Compound & Symmetry & System & Functional & Remark & Result \\
\hline
SnBe2SiAs4(101) & I-4, No. 82 & outermost layer Be, subsurface As and Sn, from the bulk band edges & r²SCAN & - & ionization energy 5.11 eV \\
kyanite-type Al2GeO5(100) & - & outermost layer O (out of AlO2), subsurface AlO (out of AlO2) and O, from the bulk band edges & HSE & - & electron affinity 3.26 eV \\
MgCu2-type Fe2Sc(111) & - & outermost layer a half layer of Fe, subsurface Sc & r²SCAN & - & outer atoms move out from slab middle (Fe) -0.13 Å \\
HgBeS2 & Pna21 & (110) surface, ending in HgS over HgS, from the bulk band edges & r²SCAN & - & electron affinity 4.05 eV \\
Ca3GeN3 & R-3 & (01-12) surface, ending in Ca over N & r²SCAN & - & surface energy 1.02 J/m2 \\
IrGd2O6(010) & P2_12_12_1, No. 19 & outermost layer Gd, subsurface O & r²SCAN & - & filled surface states above valence top 0.20 eV; empty surface states below conduction bottom 0.26 eV; tensile surface stress averaged over directions -0.1 N/m \\
IrSrSi2(001) & Cmcm, No. 63 & outermost layer IrSrSi2, subsurface IrSrSi2 & r²SCAN & - & tensile surface stress averaged over directions 2.8 N/m \\
wolframite-type TaGaO4(011) & P2/c, No. 13 & outermost layer O, subsurface Ga & r²SCAN & - & outer atoms move out from slab middle (O) -0.04 Å \\
WO3 & P21/c & interstitial Ru & r²SCAN with HSE06 band edges & further charges may be stable & zero phonon line (hole capture at charge +3) 1.98 eV; relaxation energy (hole capture at charge +3) 0.82 eV; mean phonon energy (hole capture at charge +3) 70 meV; lower bound on the Huang Rhys factor (hole capture at charge +3) 11.8; classical barrier to nonradiative capture (hole capture at charge +3) 0.41 eV; emission peak if radiative (hole capture at charge +3) 1.16 eV \\
Zn2OS & I-42d, No. 122 & O-site F, at the chemical potential limit most favorable to the defect & r²SCAN with HSE06 band edges & - & formation energy with Fermi level at valence band top (charge +1) -1.46 eV; formation energy with Fermi level at valence band top (charge 0) 1.07 eV \\
chalcopyrite CdSiAs2 & I-42d & Cd vacancy, in the growth that favours it most & r²SCAN with HSE06 band edges & further charges may be stable & formation energy with Fermi level in mid gap 1.14 eV \\
Ba3As2O8 & R-3m, No. 166 & self-trapped hole (STH) & r²SCAN & - & trapping energy 0.98 eV; level above valence band 2.82 eV; distortion energy 1.84 eV; hopping barrier 0.10 eV \\